{"formula": "amorphous InGaZnO₄ (a-InGaZnO₄)", "case": "Ga atom (bonded to 4 O; 2.81 Å from the defect) at interstitial H (charge +1; as a hydroxyl; nearest metals Zn at 2.3 Å, Zn at 2.6 Å, Zn at 2.6 Å, Zn at 2.7 Å and Ga at 2.8 Å)", "xc": "HSE06 on r2SCAN geometries", "remark": "such values missed their lab check; a learned potential made the glass", "⁷¹Ga C_Q [MHz]": 10.4}